Simulation summary

- perovskite BaTiO₃ with 1 Ti replaced by Sc and 1 O by F in a supercell of 8 formula units, lowest arrangement found, stress-free, space group Cm, pseudocubic axes a ≤ b ≤ c: PBEsol on r²SCAN+rVV10 geometries (remark: this method missed its lab check) electronic contribution to the permittivity along a 5.71, ε_∞ along b 5.71, optical dielectric constant along the c axis 5.33
- (111) superlattice composed of the perovskites SrTiO₃ and BaZrO₃, 1 and 1 cation planes in turn, stress-free, space group I-4, pseudocubic axes a ≤ b ≤ c: PBEsol on r²SCAN+rVV10 geometries (remark: this method missed its lab check; its symmetry isn't settled) electronic contribution to the permittivity along a 5.51, ε_∞ along b 5.51, optical dielectric constant along the c axis 5.54
- rock-salt MgO with 2 Sc for Mg and 2 Li for Mg in 16 formula units, lowest arrangement found, stress-free, space group C2/m, pseudocubic axes a ≤ b ≤ c: GGA-PBEsol (remark: the same calculation in PBEsol on the r2SCAN+rVV10 structure missed its lab check) electronic contribution to the permittivity along a 3.48, ε_∞ along b 3.45, optical dielectric constant along the c axis 3.45
- perovskite BaZrO3 with 1 Ba for Zr and 1 O vacancy in 8 formula units, lowest arrangement found, stress-free, space group P1, pseudocubic axes a ≤ b ≤ c: LDA (remark: the same calculation in PBEsol on the r2SCAN+rVV10 structure missed its lab check) electronic contribution to the permittivity along a 4.84, ε_∞ along b 4.88, optical dielectric constant along the c axis 4.89
- perovskite SrHfO₃ with 1 Sr replaced by Na and 1 O by F in a supercell of 8 formula units, lowest arrangement found, stress-free, space group Pm, pseudocubic axes a ≤ b ≤ c: LDA (remark: the same calculation in PBEsol on the r2SCAN+rVV10 structure missed its lab check) electronic contribution to the permittivity along a 4.39, ε_∞ along b 4.25, optical dielectric constant along the c axis 4.37
- B/Ta co-substituted anatase TiO₂ with 1 B and 1 Ta on the Ti sublattice per 16 f.u., lowest arrangement found, stress-free, space group P1, the ideal anatase cell's axes a ≤ b: PBEsol on r²SCAN+rVV10 geometries (remark: this method missed its lab check) electronic contribution to the permittivity along a 6.34, ε_∞ along b 6.50, optical dielectric constant along the c axis 5.94
- perovskite SrTiO₃ with 6 Sr replaced by Ca and 6 Ti by Hf in a supercell of 8 formula units, one quasi-random cell, stress-free, space group P1, pseudocubic axes a ≤ b ≤ c: GGA-PBEsol (remark: the same calculation in PBEsol on the r2SCAN+rVV10 structure missed its lab check) electronic contribution to the permittivity along a 4.74, ε_∞ along b 4.79, optical dielectric constant along the c axis 4.69
- rutile-phase TiO₂ containing 1 Be and 2 Sb in place of Ti atoms per 16 formula units, lowest arrangement found, stress-free, space group P1, the ideal rutile cell's axes a ≤ b: GGA-PBEsol (remark: the same calculation in PBEsol on the r2SCAN+rVV10 structure missed its lab check; the rutile cell is partly reconstructed; the rutile cell can't hold a distortion that may lower it) electronic contribution to the permittivity along a 6.24, ε_∞ along b 6.23, optical dielectric constant along the c axis 7.40
- perovskite SrHfO3 with 1 La for Sr and 1 Na for Sr in 8 formula units, lowest arrangement found, stress-free, space group Pm, pseudocubic axes a ≤ b ≤ c: GGA-PBEsol (remark: the same calculation in PBEsol on the r2SCAN+rVV10 structure missed its lab check) electronic contribution to the permittivity along a 4.44, ε_∞ along b 4.47, optical dielectric constant along the c axis 4.47
- perovskite SrZrO3 with 1 W for Zr and 1 Sr vacancy in 8 formula units, lowest arrangement found, stress-free, space group P1, pseudocubic axes a ≤ b ≤ c: LDA (remark: the same calculation in PBEsol on the r2SCAN+rVV10 structure missed its lab check) electronic contribution to the permittivity along a 4.78, ε_∞ along b 4.76, optical dielectric constant along the c axis 4.85